Calculated properties

rhombohedral WAl3Sc3O12 in R3, no. 146; GW (G0W0@r2SCAN); calculated Eg (direct): 5.494 eV
L12 Ni3Pt, +2.4% shear, axes [110] and [001]; DFT-r2SCAN; reflectivity R(λ = 589 nm): 69.28 %; n(589 nm): 2.505; k at 589 nm: 4.509; n(193 nm): 1.335; k at 193 nm: 1.659